Simulation summary

We ran GAM on monoclinic AlNbO4 (remark: doubtful: it includes the strain energy of another functional's geometry) and found that its formation energy from the elements is -2.36 eV per atom.
We ran PET-OMAD-S (machine-learned potential) on In4PTe3 (space group Pm-3m) and found that its formation energy from the elements is -0.16 eV per atom.
When Ca2ScNbO6 (space group Fm-3m) is calculated with MACE-MPA-0 (machine-learned potential), the formation energy from the elements is -3.11 eV per atom.
When Ta2WNbP4 (space group P-6m2) is calculated with AM05 (remark: doubtful: it includes the strain energy of another functional's geometry), the formation energy from the elements is -0.90 eV per atom.
When MnWF6 (space group R-3) is calculated with DFT (r2SCAN), the formation energy from the elements is -2.70 eV per atom.
We ran r²SCAN+D3(BJ)-ATM on BaAg2Al3 (space group P6/mmm) and found that its formation energy from the elements is -0.25 eV per atom.
When In2Ga2AlAs5 (space group R3m) is calculated with DFT (LDA), the formation energy from the elements is -0.29 eV per atom.
We ran DFT (LDA) on AuPt2Zn (space group I-4m2) and found that its formation energy from the elements is -0.20 eV per atom.
When Al7N4Sb3 (space group R3m) is calculated with r²SCAN+rVV10 (remark: doubtful: it includes the strain energy of another functional's geometry), the formation energy from the elements is -0.74 eV per atom.
We ran PET-OMat-S (machine-learned potential) on LaYIrPd (space group F-43m) and found that its formation energy from the elements is -0.77 eV per atom.
When CSi11 (space group P-4m2) is calculated with DFT (r2SCAN), the formation energy from the elements is 0.14 eV per atom.
We ran DFT (LDA) on InNbO4 (space group P21212) and found that its formation energy from the elements is -2.46 eV per atom.
We ran SevenNet-l3i5 (machine-learned potential) on RbNa2AgSO (space group Pmn21) and found that its formation energy from the elements is -0.90 eV per atom.
We ran optB88-vdW on Y3SeS2 (space group P-3m1) and found that its formation energy from the elements is -2.13 eV per atom.
We ran mBEEF on BaZrCu (space group P4/nmm) and found that its formation energy from the elements is 0.10 eV per atom.
We ran hybrid DFT (HSE06) on ordered Sn0.625Si0.375 (space group Cm) and found that its formation energy from the elements is 0.14 eV per atom.